Computed values

r2SCAN gives MgSn₂Sb₂ in C2 a ρ_calc of 4.81 g/cm3, a decomposition energy (negative if stable) of 10 meV per atom and an atomization energy per atom of 2.84 eV atom⁻¹. r2SCAN predicts that LaPd6Si3 in Pmma has a ρ_calc of 8.71 g/cm3, a decomposition energy (negative if stable) of 122 meV per atom, an atomization energy per atom of 4.95 eV atom⁻¹ and a total density of states (TDOS) at E_F of 0.44 per eV per atom. r2SCAN predicts that Ni₂AlZr₂N₅ in I4/mmm has a ρ_calc of 6.38 g/cm3, a decomposition energy (negative if stable) of 268 meV per atom, an atomization energy per atom of 5.73 eV atom⁻¹ and a total density of states (TDOS) at E_F of 0.29 per eV per atom. r2SCAN gives CrNiSi2 in R3 (no spin) a ρ_calc of 6.05 g/cm3, an atomization energy per atom of 4.64 eV atom⁻¹ and a total density of states (TDOS) at E_F of 0.574 per eV per atom. r2SCAN predicts that YAgO₂ in R-3m has a ρ_calc of 5.76 g/cm3 and an atomization energy per atom of 5.65 eV atom⁻¹. r2SCAN+rVV10 predicts that ScHg₂Sn in Cmcm has a ρ_calc of 10.74 g/cm3, a decomposition energy (negative if stable) of 68 meV per atom, an atomization energy per atom of 2.59 eV atom⁻¹ and a total density of states (TDOS) at E_F of 0.39 per eV per atom. r2SCAN+rVV10 predicts that MgNb2RuSe6 in Pm has a ρ_calc of 6.56 g/cm3, a decomposition energy (negative if stable) of 67 meV per atom, an atomization energy per atom of 4.76 eV atom⁻¹ and a total density of states (TDOS) at E_F of 0.11 per eV per atom. r2SCAN predicts that Lu₄O₅ in C2/m has a ρ_calc of 9.78 g/cm3, a decomposition energy (negative if stable) of 84 meV per atom and an atomization energy per atom of 6.99 eV atom⁻¹. r2SCAN gives InGaO2 in P21/m a ρ_calc of 6.45 g/cm3, a decomposition energy (negative if stable) of 35 meV per atom, an atomization energy per atom of 4.39 eV atom⁻¹ and a total density of states (TDOS) at E_F of 0.09 per eV per atom. r2SCAN+rVV10 gives Ba₂SnSiAs₄ in I-42m a ρ_calc of 5.57 g/cm3 and an atomization energy per atom of 3.88 eV atom⁻¹. r2SCAN predicts that Mn₂Al₃Si₂ in I4/mmm has a ρ_calc of 4.71 g/cm3, a decomposition energy (negative if stable) of 103 meV per atom, an atomization energy per atom of 3.97 eV atom⁻¹ and a total density of states (TDOS) at E_F of 0.32 per eV per atom. r2SCAN predicts that magnesium tin nitride (MgSnN₂) in R-3m has a ρ_calc of 6.34 g/cm3 and an atomization energy per atom of 4.07 eV atom⁻¹.